Calculated properties

When the copper iridium oxide CuIr₂O₆ (#150) is calculated with r2SCAN meta-GGA, the B0 is 250 GPa.